DFT results

formula; symmetry; case; theory; result
Zr3N4; I-43d; neutral Zr vacancy, 28-atom cell, Zr-rich; r2SCAN; formation energy E_f 12.00 eV
(100)-oriented tetragonal Al2GaAs3 surface; No. 119; 8.0 Å film; PET-MAD-S 1.6 (machine-learned potential); surface formation energy 0.79 J/m^2
trigonal GeSi4C; No. 156; Bi atom occupying a Ge lattice site, under -2% of biaxial strain in the (0001) plane (on the ordered crystal's own axes), 1 in 4; PBEsol; "length of lattice vector a 3.540 Å; c 9.340 Å; avg. dopant–NN distance (4 neighbors) 2.606 Å; relative variation of the volume per atom 2.047 %"
(110)-oriented tetragonal RuCoAl2 surface; No. 123; 10.3 Å film; PBEsol; WF 4.90 eV